Simulation summary

[DFT (PBEsol)] Au3Ag2In2 (space group P-1) (remark: doubtful: it relaxed to a cell whose proportions differ from the given one's by over 8%): softest optical mode frequency at q = 0 (negative if unstable) = 46.43 1/cm
[rVV10] TaGaOCl4 (space group C2): softest optical mode frequency at q = 0 (negative if unstable) = 14.88 1/cm
[DFT (PBEsol)] IrRhCo2 (space group I-4m2): softest optical mode frequency at q = 0 (negative if unstable) = 166.4 1/cm
[DFT (PBEsol)] RhPd4 (space group R-3m): softest optical mode frequency at q = 0 (negative if unstable) = 58.99 1/cm
[SevenNet-0 (machine-learned potential)] Mn5Rh (space group P-62m): softest optical mode frequency at q = 0 (negative if unstable) = 128.0 1/cm
[SevenNet-0 (machine-learned potential)] IrPtNi3Al5 (space group P4mm): softest optical mode frequency at q = 0 (negative if unstable) = -26.22 1/cm
[DFT (PBEsol)] V4C2PS (space group P-6m2): softest optical mode frequency at q = 0 (negative if unstable) = 144.9 1/cm
[MACE-MPA-0 (machine-learned potential)] Co2ZrGe2 (space group I4/mmm): softest optical mode frequency at q = 0 (negative if unstable) = 85.83 1/cm
[DFT (PBEsol)] Co2AlSi (space group P4/mmm): softest optical mode frequency at q = 0 (negative if unstable) = 165.8 1/cm
[rVV10] PdV2S2Se4 (space group C2/m): softest optical mode frequency at q = 0 (negative if unstable) = 72.10 1/cm
[PET-OMat-S (machine-learned potential)] Ga3BN2P2 (space group P3m1): softest optical mode frequency at q = 0 (negative if unstable) = 72.66 1/cm
[DFT (PBEsol)] Pd4Cu5 (space group I4/mmm): softest optical mode frequency at q = 0 (negative if unstable) = 99.88 1/cm